DFT results

PtBi2Se (11-20) surface (R-3m), 7.9 Å thick layer; r²SCAN; mean distance to the closest neighbouring atom: 2.742 Å; extent of the slab's atomic coordinates along the surface normal: 6.100 Å; shortest nearest-neighbor distance: 2.665 Å
U2AsN2 (P-3m1), (11-20) surface, 5.7 Å film; GGA-PBEsol; mean distance to the closest neighbouring atom: 2.293 Å; extent of the slab's atomic coordinates along the surface normal: 3.879 Å; shortest nearest-neighbor distance: 2.126 Å